DFT results

formula & space group & system & method & electronic density of states near the Fermi level (within about 0.2 eV) [states/eV per atom] \\
\hline
Ta₃Al & Cmcm & (010) facet, thickness t = 14.2 Å & r2SCAN & 0.728 \\